Simulation summary

Crystal & Symmetry & System & Theory & Remark & Base-10 logarithm of the solid solubility of boron at 800 °C in atoms per matrix atom \\
\hline
vanadium carbide (VC) & #225 & interstitial boron atom, p(B2H6) = p(H2) = 1 bar, assuming no compound formation & PBEsol on rescaled r2SCAN geometries & not checked against measurements; run without spin, though r2SCAN would give the crystal moments; beyond the dilute limit, so only a formal value & -1.8 \\